Simulation summary

Co1 Pt1 Sn1 U2 [No. 26] by SevenNet-0 (machine-learned potential) (remark: doubtful: it relaxed to a cell whose proportions differ from the given one's by over 8%) => E$_f$ -0.45 eV atom⁻¹
Na1 O1 [No. 71], (010) slab, thickness t = 9.7 Å by r²SCAN => calculated band gap E$_g$ 2.07 eV
Cd2 Mg2 S5 Zn1 [No. 44], substitutional As impurity at the S site (site 5 of 5), 1/15 substitution by DD-r²SCANH (remark: doubtful) => calculated largest energy gap near the Fermi level 1.610 eV
Ag5 La1 [No. 216], neutral Ag-on-La antisite, 24 atoms/cell by HSE => DOS near E$_F$ (about ±0.4 eV) 0.373 states/eV per atom